First-principles data

elemental rhodium (Rh) (Fm$\bar{3}$m), Cl bound to a monovacancy, Cl adjacent to 12 Rh / DFT (r2SCAN) / shortest chlorine-rhodium distance: 2.47 angstrom / d(Cl–V_Rh) with the vacancy at the nearest ideal Rh site: 0.43 angstrom